r2SCAN+rVV10 predicts that a surface Si atom (bonded to 3 Si, and to Si of the adsorbate; 0.3 Å below the adsorbate-free surface's top heavy atom; one of 2 alike) beside reacted Si2H6 (split into 2 × SiH3 (on Si)) on p(2×2) asymmetric-dimer reconstruction of clean Si(100) (areal coverage of 0.85 per square nanometer) (remark: other products may be lower) has a lower end of the Si–Si bond-length range of 2.37 Å, a length of the longest silicon–silicon bond of 2.41 Å and a length of the Si–Si bond to the adsorbate of 2.34 Å. PBE0-D3(BJ)//ωB97X-D3(BJ) predicts that the gas-phase ion-pair formation e⁻ + Nb(NtBu)F → NbF⁻ + NtBu⁺ (rearranged) + e⁻ (remark: not checked against measurements; a ground state's spin is unsure) has an Eth (thermochemical, 0 K) of 10.39 eV. transition-state theory on rev-vdW-DF2//r2SCAN+rVV10 predicts that the reaction O-H* + MoO2Br2 → O-MoO2Br* + HBr at a full inhibitor layer of bis(dimethylamino)dimethylsilane (bound by SiMe2(NMe2)2 + H* → SiC4H12N* + C2H7N; 2.1 per nm²) on OH-terminated amorphous SiO2 (4.1 OH nm⁻²) (at a gas pressure of 10 Pa, in a 1.45 nm² simulation cell) (remark: not checked against measurements; an unconfirmed saddle; one patch of a glass that a learned potential made; the slab has a lower form; with estimated vibrations) has a log10 of the net rate per site in s⁻¹ at 250 °C, ignoring competing reactions of -3.0, a log10 of the net rate per site in s⁻¹ at 400 °C, ignoring competing reactions of -2.6 and a log10 of the net rate per site in s⁻¹ at 550 °C, ignoring competing reactions of -2.3. rev-vdW-DF2 predicts that an ordered monolayer of the thiol C12H26S (R-SH → RS* + H*, R = dodecyl, H* on a surface anion) on bare (10-10) surface of GaN (packing density 4.06 molecules/nm², 2 per supercell) (remark: this kind of calculation missed its lab check; such changes were mostly too negative) has a coating-induced work function change Δφ from the vacuum level shift under flat-band conditions of -0.87 eV. r2SCAN meta-GGA predicts that the intrinsic stacking fault on (111) in cubic BN (boron nitride) (F-43m, no. 216) (p = 10×10²⁰ cm⁻³) has an expansion normal to the fault plane of 0.038 Å. HSE06 on r2SCAN geometries predicts that a Ga atom (bonded to 4 O; 3.31 Å from the defect) at an O vacancy (charge 0; the missing O was bonded to 4 Ga; nearest metals Ga at 1.8 Å, Ga at 2.1 Å, Ga at 2.3 Å, Ga at 2.3 Å and Ga at 3.2 Å) in amorphous oxide of In and Ga in the atomic ratio 1:2 (remark: such values missed their lab check; a learned potential made the glass) has a gallium-71 quadrupolar coupling C_Q of -7.9 MHz. RPBE//rev-vdW-DF2 predicts that Zn(iPr-amd) adsorbed on Cu(111) (iPr-amd: N,N'-diisopropylacetamidinate) (remark: the same calculation in rev-vdW-DF2 missed its lab check) has a ΔEf [Zn(s), CH4(g), NH3(g), H2(g) reference] of 8.27 eV. scalar-relativistic r2SCAN gives an isolated pair of neutral Ar and Te atoms (lowest electronic state found, spin-unrestricted) an expectation value of S² at a separation of 0.25 Å of 2.00, an expectation value of S² at a separation of 0.3 Å of 2.00, an expectation value of S² at a separation of 0.35 Å of 2.00, an expectation value of S² at a separation of 0.4 Å of 2.01, an expectation value of S² at a separation of 0.45 Å of 2.01 and an expectation value of S² at a separation of 0.5 Å of 2.01. r2SCAN on HSE06 geometries predicts that Mg on Si's site next to interstitial H in 4H-SiC (P63mc) (4H polytype, charge +1, spin 1, on the quasi-cubic site of Si, about Cs symmetry, nucleus: C with 3 Si at 1.85 to 1.86 Å and 1 Mg at 2.16 Å, 3.39 Å from the atom with the most spin) has an integrated spin magnetization in the atom's Voronoi volume of 0.315 electrons. RPBE//rev-vdW-DF2 predicts that CCCCC* dissociation to CCC* + C2* on Mo3Si(110)-Si (remark: not checked against measurements) has an energy change of the surface reaction, each species adsorbed on its own of 0.54 eV. RPBE predicts that Al8Mo3 (C2/m) (remark: not checked against measurements; it has a gap in HSE06, so may be no metal) has a xx component of the squared Drude plasma energy, along a of 0.212 eV², a squared Drude plasma frequency in energy units, yy, along b of 0.121 eV² and a zz component of the squared Drude plasma energy of 0.196 eV². transition-state theory on optB88-vdW//r2SCAN+rVV10 predicts that the reaction Ru(tmm)(CO)3 → C7H5O3Ru* + H* (by C-H scission; Ru(tmm)(CO)3 = tricarbonyl(trimethylenemethane)ruthenium) at a full inhibitor layer of benzaldehyde (bound by benzaldehyde → C7H5O* + ½ H2; 2.5 per nm²) on clean Ru(0001) (at a gas pressure of 10 Pa, in a 1.57 nm² simulation cell) (remark: not checked against measurements; assumes that the H is carried off; the inhibitors move aside, over an unknown barrier; with estimated vibrations) has a log10 of the net rate per site in s⁻¹ at 150 °C, ignoring competing reactions of -18.6, a log10 of the net rate per site in s⁻¹ at 250 °C, ignoring competing reactions of -15.3 and a log10 of the net rate per site in s⁻¹ at 350 °C, ignoring competing reactions of -13.0. RPBE on rescaled PBEsol geometries predicts that a free-standing 0.64 nm diameter [110] nanowire of cubic Pt (platinum) (Fm-3m, no. 225) (6 atoms per period) (remark: this method missed its lab check on elements' work functions) has a WF of 5.33 eV. RPBE gives Ti→Al substitution (Ti in place of Al) at the Σ3 (111)[1-10] symmetric tilt GB in CsCl-structure NiAl (area per solute atom of 0.57 nm²) (remark: not checked against measurements) a Rice-Wang change in work of separation per solute atom, solute at its most stable site on either fracture surface (negative if embrittling) of -0.06 eV. transition-state theory on ωB97M-V//r2SCAN+rVV10 with a CCSD(T) cluster correction gives the ligand transfer F* + BCl3 → Cl* + BFCl2, which hands Cl to a top Si atom (originally bonded to 3 N and 1 F) on β-Si3N4(0001) at a coverage of 6.0 F nm⁻² plus 6.0 NH nm⁻² (periodic surface cell, 1.50 nm² in area) (remark: r2SCAN+rVV10 missed its lab check on barriers) a base-10 logarithm of the forward rate per unoccupied site in s⁻¹, from the gas at 1 Torr, 150 °C of -15.5, a base-10 logarithm of the forward rate per unoccupied site in s⁻¹, from the gas at 1 Torr, 250 °C of -12.3, a base-10 logarithm of the forward rate per unoccupied site in s⁻¹, from the gas at 1 Torr, 350 °C of -10.2, a log10 of the first-order rate constant in s⁻¹ for reaction of the adsorbed reactant at 150 °C of -8.9, a log10 of the first-order rate constant in s⁻¹ for reaction of the adsorbed reactant at 250 °C of -5.1 and a log10 of the first-order rate constant in s⁻¹ for reaction of the adsorbed reactant at 350 °C of -2.4. HSE06 ΔSCF on r2SCAN geometries predicts that an oxygen divacancy in monoclinic hafnium oxide (charge 0, on the O site with 4 Hf at 2.14 to 2.25 Å, atom: O with 4 Hf at 2.11 to 2.29 Å, 2.5 Å from the defect) (remark: such values missed their lab check) has an O 1s core-level shift relative to the same site in the perfect crystal of 0.04 eV and an O 1s core-level binding energy shift relative to the average over O sites in the perfect crystal of 0.30 eV.